Simulation summary

Within DFT-HSE06, orthorhombic uranium borocarbide (UBC) in Cmcm ((001)-plane biaxial strain: +1.6%) is found to have a computed energy band gap of 0.00 eV.

Within PBEsol+DMFT, V2MoSe6 in P-1 (C2/m order) is found to have a computed energy band gap of 0.00 eV.